Simulation summary

When tetragonal Zr2VN3 [I4/mmm, #139] is calculated with MACE-MPA-0 (machine-learned potential), the second-order elastic constant C44 is 88.36 GPa, the Poisson's ratio from the Hill-averaged bulk and shear moduli is 0.299, the polycrystalline longitudinal elastic wave velocity v_l is 7.576 km/s, the polycrystalline shear wave velocity is 4.057 km/s and the Debye temperature from elastic constants is 599.8 K.